{"compound": "a-Al2O3 on a-InGaZnO4", "system": "Al atom (bonded to 3 O at 1.75 to 1.79 Å and 1 N at 1.85 Å; bonded to the added N; 3.7 Å into the amorphous Al2O3 from the interface) at an O vacancy with added N (charge -1; 2.6 Å into the amorphous Al2O3 from the interface) in a stack", "method": "HSE06", "remark": "one small model of the interface; includes a wider rearrangement of the stack", "ground-state intrinsic atomic orbital (IAO) charge on the aluminum atom [e]": 1.27}
{"compound": "sigma-5 (310)[001] symmetric tilt grain boundary in fcc Rh with P impurity", "system": "substituting for Rh 1.8 Å from the boundary plane, one solute atom per 0.91 nm²", "method": "r2SCAN", "remark": "this method missed its lab check", "segregation energy ΔE_seg from a bulk Rh substitutional site (negative if bound) [eV]": -1.29}
{"compound": "rutile TiO2", "system": "(100) film strained 25% of the way to the lattice of WO2, space group Pnnm, the ideal rutile cell's axes", "method": "LDA", "remark": "the same calculation in r2SCAN+rVV10 missed its lab check; r2SCAN+rVV10 missed a lab check of how strain shifts anatase's soft mode; undoped rutile TiO2 comes out much too soft", "frequency of the soft mode polarized along a [cm-1]": 140, "frequency of the b-polarised soft phonon [cm-1]": 126, "soft-mode frequency along the c axis [cm-1]": 143, "ratio of the soft-mode dielectric strength to the ionic permittivity along a": 0.97, "relative weight of the soft mode in the phonon part of the permittivity (E ∥ b)": 0.98, "soft-mode fraction of the ionic dielectric constant along c": 1}
{"compound": "alpha-germanium selenide", "space_group": "Pnma", "system": "B substitutional on Se", "method": "DD-RSH-CAM", "remark": "this charge state isn't settled", "r_min(B–Ge), charge state q = -3 [Å]": 2.07, "Δr(B) from the lattice site, q = -3 [Å]": 0.30}
{"compound": "N + Pd system (two neutral atoms in free space)", "system": "lowest electronic state found, relative to the separate atoms", "method": "scalar-relativistic LDA", "remark": "not checked against measurements", "pair potential V(r) at r = 1 Å [eV]": 33.79, "pair potential V(r) at r = 1.1 Å [eV]": 18.06, "pair potential V(r) at r = 1.2 Å [eV]": 8.618, "pair potential V(r) at r = 1.3 Å [eV]": 2.935, "pair potential V(r) at r = 1.4 Å [eV]": -0.470, "pair potential V(r) at r = 1.5 Å [eV]": -2.340}
{"compound": "Ti(CH3)Cl3* + SiI3* → Ti(CH3)Cl2* + SiClI3* on C54-TiSi2(111) (Si termination)", "method": "r²SCAN+rVV10//rev-vdW-DF2", "remark": "the same calculation in rev-vdW-DF2 missed its lab check; close to its periodic image, so may depend on the cell's size; further bonds break past the saddle", "reaction barrier referenced to the separately adsorbed reactants [eV]": 1.26}
{"compound": "the gas-phase dissociation YH(OEt)2⁻ → YH(OEt)⁻ + OEt", "method": "ωB97M-V//ωB97X-D3(BJ)", "remark": "not checked against measurements; a structure keeps a stray imaginary mode", "dissociation energy at 0 K [eV]": 4.57}
{"compound": "low quartz (silica)", "system": "Ag interstitial, in its lowest form at each charge", "method": "DD-r²SCAN", "remark": "the supercell may bias an open shell's anisotropy; not checked against measurements", "∂E^f/∂ε_biax, (001) plane, tensile ε > 0, q = +2, E_F = VBM [meV/%]": -49, "minimum ∂E_form/∂ε over orientations, uniaxial tension along [100] with lateral relaxation, charge state +2, Fermi level at E_v [meV/%]": -41, "maximum strain derivative of the defect formation energy over orientations, uniaxial tension along [100], charge state +2, Fermi level at the VBM [meV/%]": 19}
{"compound": "gaseous C5H10Ge (SMILES C#[C][Ge]([CH3])([CH3])[CH3])", "system": "from the crystal with space group P21, 6 formula units per primitive cell, hypothetical packing copied from the Si analogue", "method": "rev-vdW-DF2", "dipole moment [D]": 0.86, "average length of the Ge–C bonds [Å]": 1.948}
{"compound": "the gas-phase ligand exchange ZrCl4 + Al(C2H5)3 → Zr(C2H5)Cl3 + Al(C2H5)2Cl", "method": "collision-limit rate theory on CCSD(T)//ωB97X-D3(BJ)", "remark": "not checked against measurements; no saddle was found, and the real rate may be far lower", "upper bound on log10(k_∞/cm³ molecule⁻¹ s⁻¹) at 100 °C": -9.7, "upper bound on log10(k_∞/cm³ molecule⁻¹ s⁻¹) at 200 °C": -9.6, "upper bound on log10(k_∞/cm³ molecule⁻¹ s⁻¹) at 300 °C": -9.5, "upper bound on log10(k_∞/cm³ molecule⁻¹ s⁻¹) at 400 °C": -9.5}
{"compound": "gas-phase bond fission of CF3CF2CHF2 yielding CHF2CFCF3 + F", "system": "parent molecule: 1,1,1,2,2,3,3-heptafluoropropane", "method": "ωB97M-V//ωB97X-D3(BJ)", "remark": "not checked against measurements", "BDE at 0 K [eV]": 4.98}
{"compound": "bare W(110)", "system": "bis(ethylcyclopentadienyl)ruthenium adsorbed on a full inhibitor layer of acetylacetone (enol) (bound by Hacac → C5H7O2* + ½ H2; 2.7 per nm²), 1.48 nm² cell, gas at 10 Pa", "method": "transition-state theory on rev-vdW-DF2//r²SCAN+rVV10", "remark": "not checked against measurements; with estimated vibrations", "log10 θ_mol,eq (fractional, non-reactive) at 250 °C": -8.7}
{"compound": "pseudomorphic Pd overlayer on W(110)", "method": "RPBE", "remark": "the same calculation in r2SCAN+rVV10 missed its lab check on wetting; this method wrongly makes the bulk metal magnetic", "energy per atom to add ML 1, referenced to strain-free bulk metal (negative if wetting) [eV]": -0.93, "formation energy per atom of monolayer 2 relative to the unstrained bulk metal [eV]": -0.01, "formation energy per atom of monolayer 3 relative to the unstrained bulk metal [eV]": 0.13, "surface energy change Δγ at 1 ML, with the film metal referenced to its bulk [J/m2]": -2.07}
{"compound": "amorphous InGaZnO4 (cooled at 270 K/ps)", "system": "Ga atom (bonded to 5 O; to 4 O without the defect; 2.56 Å from the defect) at interstitial H (charge -1; as a hydroxyl; nearest metals Ga at 2.5 Å, Ga at 2.6 Å, Zn at 2.6 Å, Ga at 2.8 Å and Zn at 2.9 Å)", "method": "r2SCAN", "remark": "such values missed their lab check; a learned potential made the glass; it may ionize in a larger cell; metals trap two of the electrons, and in HSE06 such forms are almost never as stable as charge +1", "nuclear quadrupole coupling constant C_Q of ⁷¹Ga [MHz]": 26.3, "η (EFG)": 0.51}
{"compound": "(410)[001] symmetric tilt CSL boundary (Σ = 17) in diamond-lattice Si", "method": "r2SCAN", "remark": "not checked against measurements", "ideal fracture energy referenced to plain, relaxed crystal surfaces [J/m2]": 2.44, "bulk W_sep on the GB planes [J/m2]": 3.12}
{"compound": "first transition state in the aqueous oxidation of the Si-Ge bond of Si(GeH3)(OH)2-GeH3 (a cluster model of SiGe) by H2O2 with F⁻", "system": "3 further explicit waters, etchant at 1 mol/L, its parts already together, multistep oxidation; at this point: Si-F forms", "method": "B3LYP-D4/C-PCM", "Si–Ge distance to the leaving group [Å]": 2.390, "imaginary frequency magnitude [cm-1]": 64, "length of the forming Si–F bond [Å]": 2.234, "∠(forming bond, bond to LG) [degrees]": 78}
{"compound": "substrate-free Hf0.5Zr0.5O2 film 8 cation layers thick, cut parallel to the (001) plane of the tetragonal P42/nmc crystal", "system": "indexed on a 3.6 × 3.6 × 5.2 Å cell, Hf and Zr in alternate planes, with 2 × (O replaced by 2 F) on each face per 26 Å² cell", "method": "r²SCAN on r²SCAN+rVV10 geometries", "remark": "not checked against measurements", "bulk energy of the parent phase with respect to monoclinic P21/c bulk [meV per cation]": 113.7}
{"compound": "4H-silicon carbide", "space_group": "P6_3mc", "system": "vacant C site, on the quasi-cubic site of C, net spin 1 μB at charge +1 and 0 μB at charge 0, in a metastable form at charge 0", "method": "DD-r²SCAN", "remark": "a lower electronic state was found; such values missed their lab check", "vertical emission energy for recombination of a conduction band electron with the defect in charge state +1 [eV]": 0.83, "vertical photoionization energy for electron emission from charge state 0 [eV]": 2.26, "vertical transition energy for radiative hole capture, initial charge state 0 [eV]": 1.25, "vertical photoionization energy for hole emission from charge state +1 [eV]": 2.67}
{"compound": "Ir on Cu's site in amorphous Cu50Ta50", "system": "mean over sites", "method": "PBEsol on r²SCAN geometries", "remark": "the same calculation in r2SCAN missed its lab check; a learned potential made the glass; only 2 sites gave a value; sites were chosen for an easy hop of the host's atom", "ΔQ relative to Cu self-diffusion (ΔE_m − E_b, vacancy mechanism, E_b > 0 for attraction) [eV]": 0.11}
{"compound": "gas-phase cleavage of SnCl(OH)⁺ into SnCl and OH with charge retention on OH", "method": "ωB97M-V//ωB97X-D3(BJ)", "remark": "not checked against measurements", "dissociation energy at 0 K [eV]": 7.18}
{"compound": "dissociation of adsorbed CH2CH(CH2)O into adsorbed CH2CHCH2 and O on Mo(110)", "method": "RPBE//rev-vdW-DF2", "barrier height from the adsorbed reactant to the transition state [eV]": 0.09}
{"compound": "anatase polymorph of TiO2 with substitution of 1 Ti by Sc and 1 O by F in every 8 formula units", "system": "lowest arrangement found, stress-free, space group Cmm2, the ideal anatase cell's axes a ≤ b", "method": "PBEsol on r²SCAN+rVV10 geometries", "remark": "not checked against measurements", "mean Born dynamical charge of oxygen in the a direction [e]": -2.88, "average Born dynamical charge of O along b [e]": -3.28, "site-averaged BEC of O along c [e]": -2.80, "mean Born dynamical charge of fluorine in the a direction [e]": -3.21, "average Born dynamical charge of F along b [e]": -0.81, "site-averaged BEC of F along c [e]": -1.17}
{"compound": "dissociation of adsorbed cyclo[C(CH3)(SiI3)CHCHCHCH] into adsorbed MeCp and SiI3 on the Si-terminated (011) surface of PtSi (lattice parameters b < a < c)", "method": "harmonic transition-state theory on optB88-vdW//rev-vdW-DF2", "remark": "the same calculation in rev-vdW-DF2 missed its lab check on barriers", "lg(k_fwd/s⁻¹) at 200 °C": 4.2, "lg(k_fwd/s⁻¹) at 300 °C": 5.9, "lg(k_fwd/s⁻¹) at 400 °C": 7.2, "log10 of the fraction of gas-phase collisions with the surface that lead to reaction at 300 °C": 0.0}
{"compound": "amorphous indium-gallium oxide (1:5 In:Ga)", "system": "O atom (bonded to 3 Ga; 2.61 Å from the defect) at interstitial H (charge -1; as H on metal; nearest metals Ga at 1.5 Å, Ga at 2.5 Å, In at 2.5 Å, Ga at 3.0 Å and Ga at 3.2 Å)", "method": "LAK on r²SCAN geometries", "remark": "such values missed their lab check; a learned potential made the glass; usually not the lowest form at this charge; includes a lasting rearrangement of the glass", "¹⁷O quadrupole coupling constant (C_Q) [MHz]": 6.35}